Within vdW-DF3-opt1, RuRh₅Al₆ (No. 71) is found to have a DOS within ~0.4 eV of EF of 0.177 states/eV per atom.